First-principles data

ScInS2 (scandium indium sulfide), slab model of the (11-20) surface, slab thickness of about 7 Å, surface indexed in the ordered cell by mTASK → theoretical bandgap 1.7 eV